DFT results

Calculations on stannite Cu2CdGeSe4 (+2.4% uniaxial strain parallel to [110]) with SOGGA yield an energy relative to the unstrained cell of 2.646 meV/atom and a uniaxial stress, positive in tension of 1.628 GPa.
With PET-OMat-S (machine-learned potential), we obtain for Cd3Be2Se4Te (#160) (+1% uniaxial strain parallel to [0001]) an energy relative to the unstrained cell of 0.646 meV/atom and a uniaxial stress, positive in tension of 0.825 GPa.
With PBEsol+D3(BJ), we obtain for SbGaO2Se (#99) ((001) plane strained biaxially by -1.5%) an energy relative to the unstrained cell of 5.637 meV/atom and a mean in-plane stress, positive in tension of -3.760 GPa.
With DFT-r2SCAN, we obtain for CsSnBr3 (#127) ((001) plane strained biaxially by +1.5%) an energy relative to the unstrained cell of 1.897 meV/atom and a mean in-plane stress, positive in tension of 0.564 GPa.
Calculations on Rb2SbSeCl5 (I4mm) (+1.12% shear strain between [110] and [001]) with PET-OMAD-S+D3(BJ) (machine-learned potential) yield an energy relative to the unstrained cell of 0.157 meV/atom and a shear stress of 0.153 GPa.
Calculations on CsCl-type MnPd ((001) plane strained biaxially by -1.2%) with OFR2 (remark: not the ground state; doubtful) yield an energy relative to the unstrained cell of -4.056 meV/atom.
Calculations on IrSn2 (Fm-3m) (+1.6% biaxial strain in the (001) plane, other dimensions held) with PET-MAD-S 1.6 (machine-learned potential) yield an energy relative to the unstrained cell of 7.951 meV/atom and a mean in-plane stress, positive in tension of 3.516 GPa.
Calculations on Pb2Zr3O8 (#12) ((010) plane strained biaxially by +0.5%) with DFT-r2SCAN yield an energy relative to the unstrained cell of 0.196 meV/atom and a mean in-plane stress, positive in tension of 0.619 GPa.
With BEEF-vdW, we obtain for B1 YN (under biaxial strain of -1.5% in the (111) plane, other dimensions fixed) an energy relative to the unstrained cell of 8.715 meV/atom and a mean in-plane stress, positive in tension of -6.344 GPa.
Calculations on Ta3Ni4 (#139) (+1% uniaxial strain parallel to [100]) with EAM (force field) yield an energy relative to the unstrained cell of -0.228 meV/atom and a uniaxial stress, positive in tension of -0.539 GPa.
Calculations on Ga4Al2AsSb5 (C2) (+0.5% biaxial strain in the (001) plane) with MACE-MPA-0 (machine-learned potential) yield an energy relative to the unstrained cell of 0.385 meV/atom and a mean in-plane stress, positive in tension of 0.428 GPa.
With PBEsol+D3, we obtain for bct In (+1% uniaxial strain parallel to [001]) (remark: doubtful: the k-mesh, or the interpolation on it, may be too coarse) an energy relative to the unstrained cell of 0.104 meV/atom and a uniaxial stress, positive in tension of 0.556 GPa.